rutile magnesium fluoride [P42/mnm], -3.6% isotropic strain within the (001) plane by GW (G0W0@PBE) → calculated Eg^dir 11.64 eV; vs measured: unstrained MgF2 (P42/mnm): band gap 12.0 eV
zinc selenide by PBEsol → formation enthalpy -0.60 eV per atom; vs measured: formation enthalpy -159.1 kJ/mol, or -0.8245 eV/atom (298 K)
Pb2ZrTiO6 [P4mm], +1.5% uniaxial strain along [110] by PET-MAD-S 1.6 (machine-learned potential) → volume per atom 13.8 Å^3/atom
orthorhombic MgHfFe2Pt2 [Imm2], +2% (001) biaxial strain, out-of-plane dimension fixed by PBE → near-Fermi-level density of states (DOS, window half-width ≈ 0.2 eV) 0.713 states/eV per atom, spin polarization around the Fermi energy -30.85 %, maximum atom-resolved spin moment 2.531 μB, E_strain 13.12 meV/atom, ⟨σ∥⟩ (tension positive) 6.537 GPa
orthorhombic calcium carbonate [Ama2], -1% isotropic strain within the (001) plane by PET-OMat-S (machine-learned potential) → E_strain 0.799 meV/atom, ⟨σ∥⟩ (tension positive) -1.027 GPa
cubic BST50 [Fm-3m], applied [001]–[110] shear of +3.38% by SevenNet-l3i5+D3(BJ) (machine-learned potential) → E_strain 4.817 meV/atom, τ 3.673 GPa
TlCl [Cmcm] by GW (G0W0@PBE) → calculated electronic band gap 3.66 eV; vs measured: TlCl (Pm-3m): band gap 3.22 eV (indirect)
tetragonal tungsten triselenide [P4/ncc], -0.5% isotropic strain within the (001) plane by GFN1-xTB (tight binding) (remark: doubtful: it relaxed to a cell whose proportions differ from the given one's by over 8%) → me* 0.77 m₀